DFT results

The (110) face of NbRu2Ti [P4/mmm] (film thickness 6.6 Å) was studied in DFT (PBE), where its surface formation energy equals 2.3 J/m². The (111) face of Ag3Pt [Pm-3m] (film thickness 6.9 Å) was studied in DFT (PBEsol), where its surface formation energy equals 1.2 J/m². The (11-20) face of ordered ZnSe0.5Te0.5 [P3m1] (film thickness 6.3 Å) was studied in r2SCAN+D3(BJ) (remark: doubtful: it includes the strain energy of another functional's geometry), where its surface formation energy equals 0.4 J/m². The (010) face of ordered Mg0.5Zn0.5O [C2/m] (film thickness 4.5 Å) was studied in MACE-MPA-0+D3(BJ) (machine-learned potential), where its surface formation energy equals 2.2 J/m². Within DFT (PBE), the (100) surface of MnSnGe [P4/nmm] (6.5 Å film) (remark: not the ground state) is found to have a surface formation energy of 0.6 J/m². The (10-10) surface of Zr2NbN3 [P-3m1] (5.5 Å film) was studied in SevenNet-0 (machine-learned potential), where its surface formation energy equals 1.8 J/m². Within RPBE+D3, the (100) face of Be2CaGe2 [P4/nmm] (film thickness 7.9 Å) (remark: doubtful: it includes the strain energy of another functional's geometry) is found to have a surface formation energy of 1.1 J/m². The (110) surface of PtAgCu2 [Pmm2] (6.6 Å film) was studied in DFT (PBEsol), where its surface formation energy equals 1.4 J/m². Within DFT (r2SCAN), the (010) surface of In5NP3As [Imm2] (8.2 Å film) is found to have a surface formation energy of 0.7 J/m². Within PET-MAD-S 1.6 (machine-learned potential), the (11-20) face of As2BeGe [P3m1] (film thickness 5.7 Å) is found to have a surface formation energy of 0.8 J/m². The (010) face of lanthanum orthotantalate [Cmc21] (film thickness 22.0 Å) was studied in DFT (PBEsol), where its surface formation energy equals 0.8 J/m². The (001) face of rutile hafnium(IV) oxide (film thickness 6.4 Å) was studied in DFT (PBE) (remark: doubtful: it includes the strain energy of another functional's geometry), where its surface formation energy equals 1.7 J/m². The (001) face of MnP-type molybdenum monoarsenide (film thickness 9.6 Å) was studied in PW91 (remark: doubtful: it includes the strain energy of another functional's geometry), where its surface formation energy equals 1.7 J/m². Within MEAM (force field), the (100) face of CoCu2 [I4/mmm] (film thickness 4.9 Å) is found to have a surface formation energy of 1.6 J/m². The (010) face of B27 titanium monosilicide (film thickness 3.6 Å) was studied in DFT (PBEsol), where its surface formation energy equals 2.2 J/m². Within DFT (PBEsol), the (010) face of ordered In0.5Ga0.25Al0.25As [Cm] (film thickness 6.2 Å) is found to have a surface formation energy of 0.7 J/m². In the lab, CeO2 (Fm-3m) shows a mean surface energy of 1.16 J/m² (surface enthalpy, anhydrous surface, averaged over facets, calorimetry on nanoparticles). Within TPSS, the (111) face of ceria (ceric oxide) (film thickness 6.3 Å) (remark: doubtful: it includes the strain energy of another functional's geometry) is found to have a surface formation energy of 0.7 J/m². Within PET-OMat-S (machine-learned potential), the (110) face of LaNiSi [I41md] (film thickness 7.3 Å) is found to have a surface formation energy of 1.1 J/m². In the lab, the (110) surface of GaP (F-43m) shows a surface energy of 0.94 J/m² ((110) face, fracture energy, fracture experiments). Within DFT-LDA, the (110) face of zincblende gallium monophosphide (film thickness 11.5 Å) is found to have a surface formation energy of 1.0 J/m². Within DFT-LDA, the (001) face of rocksalt stannous telluride [Fm-3m] (film thickness 9.4 Å) (remark: doubtful: it includes the strain energy of another functional's geometry) is found to have a surface formation energy of 0.3 J/m². Within DFT (PBE), the (001) face of NaCl-type lanthanum monosulphide (film thickness 17.4 Å) (remark: doubtful: it includes the strain energy of another functional's geometry) is found to have a surface formation energy of 0.5 J/m². The (11-20) face of ordered Cd0.5Zn0.5Te [P3m1] (film thickness 4.5 Å) was studied in DFT (PBE), where its surface formation energy equals 0.1 J/m². The (100) surface of Ga4AlP5 [I-4m2] (7.7 Å film) was studied in DFT (PBEsol), where its surface formation energy equals 0.9 J/m². The (010) surface of Si2COS [Cc] (12.3 Å film) was studied in DFT (PBE) (remark: doubtful: it includes the strain energy of another functional's geometry), where its surface formation energy equals 1.0 J/m². Experimentally, Al (Fm-3m) has a mean surface energy of 1.1 J/m² (300 K, approximate). Within DFT (r2SCAN), the (0001) face of dhcp aluminium [P63/mmc] (film thickness 11.8 Å) is found to have a surface formation energy of 0.9 J/m². Within DFT (PBE), the (100) face of Ge2ScV [Pmn21] (film thickness 5.6 Å) is found to have a surface formation energy of 1.2 J/m². Within DFT (r2SCAN), the (100) face of BiIO2Sr [Cmcm] (film thickness 8.8 Å) is found to have a surface formation energy of 0.9 J/m². Within SevenNet-l3i5 (machine-learned potential), the (001) surface of RuO2 [P42/mnm] (10.8 Å film) is found to have a surface formation energy of 2.0 J/m². Within PET-MAD-S 1.6 (machine-learned potential), the (11-20) surface of LiNbS3 [R3c] (6.3 Å film) is found to have a surface formation energy of 0.3 J/m². The (010) surface of Ge5S2Te3 [Cm] (8.0 Å film) was studied in DFT (PBEsol), where its surface formation energy equals 0.3 J/m². The (100) face of ordered Al0.4Ga0.6P [I-4m2] (film thickness 5.8 Å) was studied in PET-OMat-S+D3(BJ) (machine-learned potential), where its surface formation energy equals 1.1 J/m². The (110) face of CsCl-type FeV (film thickness 10.2 Å) was studied in PET-OMat-S (machine-learned potential), where its surface formation energy equals 2.4 J/m².